First-principles data

Task: estimate the r2SCAN+rVV10 result for R-3 ZnPtF6(01-12) on R-3m B6O(0001).
Answer: work per unit area to separate the interface into two free surfaces 1.88 J/m^2, minimum interfacial distance 1.37 Å and interface dipole Δ 2.75 eV

Q: What does r2SCAN+rVV10 give for cubic TiIr3(111) on hexagonal Pm(0001)?
A: The work per unit area to separate the interface into two free surfaces is 3.88 J/m^2, the minimum interfacial distance is 2.68 Å and the work function of the film minus that of the substrate is 1.63 eV.

Q: What does r2SCAN+rVV10 give for a CoAl(110) coating on MoSi2(001)?
A: The reversible work per unit area to separate the interface into two free surfaces is 3.74 J/m^2, the W_adh (upper limit 2 × metal surface energy) is 3.74 J/m^2, the Young contact angle θ_Y is 66 deg and the separation between the metal and substrate slabs is 1.85 Å.

Q: What does r2SCAN+rVV10 give for R3m InGaZnO4(11-20) on Pnma GeS(100)?
A: The work per unit area to separate the interface into two free surfaces is 0.66 J/m^2, the minimum interfacial distance is 1.93 Å and the interface dipole Δ is -0.01 eV.

Task: estimate the r2SCAN+rVV10 result for a Cu(001) coating on Li2CO3(001) (remark: this method failed a lab check: a work of adhesion's change between two substrates).
Answer: reversible work per unit area to separate the interface into two free surfaces 0.46 J/m^2, W_adh (upper limit 2 × metal surface energy) 0.46 J/m^2 and Young contact angle θ_Y 141 deg

Task: estimate the r2SCAN+rVV10 with HSE06 band edges result for cubic BAs(110)/monoclinic Nb2O5(001).
Answer: valence-band edge of the film above that of the substrate 3.39 eV and conduction-band edge of the film above that of the substrate 1.04 eV

Q: What does r2SCAN+rVV10 give for an Ir(111) coating on rutile-type GeO2(101) (remark: this method failed a lab check: a work of adhesion's change between two substrates)?
A: The reversible work per unit area to separate the interface into two free surfaces is 1.48 J/m^2, the W_adh (upper limit 2 × metal surface energy) is 1.48 J/m^2 and the Young contact angle θ_Y is 119 deg.

Q: What does HSE06 + spin-orbit coupling give for GaP/Al0.875Ga0.125P on AlP(001)?
A: The conduction-band edge of the second layer above that of the first layer is -0.463 eV, the valence-band edge of the first layer above that of the second layer is 0.553 eV, the computed bandgap of the first layer is 2.149 eV and the computed bandgap of the second layer is 2.240 eV.